Computed values

Compound & Space group & Case & Theory & Mean surface energy of the equilibrium shape, from slabs that a learned potential relaxed and DFT didn't [J/m²] & Share of the equilibrium shape on its main form of face, from slabs that a learned potential relaxed and DFT didn't [%] & Flatness of the equilibrium shape, from slabs that a learned potential relaxed and DFT didn't & Elongation of the equilibrium shape, from slabs that a learned potential relaxed and DFT didn't & Sphericity of the equilibrium shape, from slabs that a learned potential relaxed and DFT didn't & Share of the equilibrium shape on {001}, from slabs that a learned potential relaxed and DFT didn't [%] \\
\hline
KPt$_{2}$Ge & No. 140 & face: (0 0 1) & a learned potential, on slabs that it relaxed and DFT didn't & 0.72 & 35 & 1.55 & 1 & 0.94 & 1 \\